Computed values

We ran PET-OMat-S (machine-learned potential) on monoclinic ordered In₀.₂₅Ga₀.₂₅Al₀.₅N [Pm] and found that its volume is 12.1 Å³ per atom. When hexagonal AuRbTe₂ [P6₃/mmc] is calculated with r²SCAN, the density of states within about 0.2 eV of the Fermi level is 1.040 states/eV per atom. When PbSiGe2 [P3m1] (at 4.5 GPa) is calculated with PBE, the density of states at the Fermi level is 0.211 states/eV per atom and the mean Fermi velocity is 4.515 10⁵ m/s. When cubic ordered Sn₀.₅Ge₀.₅ [F4̄3m] is calculated with SCAN (remark: doubtful), the density of states within about 0.2 eV of the Fermi level is 0.034 states/eV per atom.